formula & case & method & remark & segregation energy from a substitutional site in bulk Mo (negative if bound) [eV] \\
\hline
bcc Mo Σ5 (210)[001] symmetrical tilt grain boundary with Sn impurity & substitutional at the most compressed Mo site, one solute per 0.89 nm² & DFT (r2SCAN) & this method missed its lab check & -0.11 \\